First-principles data

We ran PBE0 on a Hf monovacancy complexed with Si at the Hf position (V_Hf–Si_Hf) in hafnium oxide HfO₂ (Pca2₁) (remark: Si_Hf–v_Hf(-4) may not be converged; v_Hf(-4) may not be converged; v_Hf can rearrange into a lower defect) and found that its E_bind (Si_Hf× + V_Hf′′′′ → (Si_Hf-V_Hf)′′′′, positive if bound) is 1.41 eV.